Computed values

r²SCAN+SOC gives mobile electrons in AgAlS2 (silver aluminum sulfide) (R-3m, No. 166) a Seebeck coefficient at 600 K (doping 1e+18 per cm³) of -610 μV/K, a Seebeck coefficient at 600 K (doping 1e+19 per cm³) of -413 μV/K, a Seebeck coefficient at 600 K (doping 1e+20 per cm³) of -221 μV/K and a Seebeck coefficient at 600 K (doping 1e+21 per cm³) of -73 μV/K.